First-principles data

Zn2BeCd3Se6 (P3m1); DFT (r2SCAN); theoretical band gap 1.2 eV
PbZnTe$_2$ (R$\bar{3}$m, rhombohedral); DFT (r2SCAN); lattice constant a 4.296 Å; lattice constant c 21.61 Å; density 7.612 g/cm³; mean distance to the nearest neighbour 2.994 Å; shortest distance from Te to its first shell of neighbours 2.915 Å; longest distance from Te to its first shell of neighbours 3.230 Å
Zr$_8$V (I4/mmm, tetragonal); MACE-MPA-0 (machine-learned potential); formation energy 0.1 eV per atom
BaPdLiGa (R3m); DFT (r2SCAN); density of states within about 0.2 eV of the Fermi level 0.722 states/eV per atom; mean Fermi velocity 3.590 10⁵ m/s; shear modulus (Hill average) 12.64 GPa; Young's modulus (Hill average) 34.46 GPa; elastic constant C11 82.09 GPa; elastic constant C12 46.51 GPa
Zr2Nb2B3 (C2/m); DFT-PBEsol (remark: without LO-TO splitting); highest zone-center phonon frequency 613 cm⁻¹
Co$_5$Pt$_4$Ni (Pmmm, orthorhombic); DFT-PBEsol (remark: doubtful); magnetocrystalline anisotropy (positive for an easy axis) 0.069 meV/atom
CoNi$_2$AuIn$_2$ (P$\bar{4}$m2, tetragonal); hybrid DFT (HSE06) (remark: not the ground state); net magnetic moment 0.4 μB per atom
Ni2FeTaO6 (R3); DFT-PBEsol; formation energy -1.6 eV per atom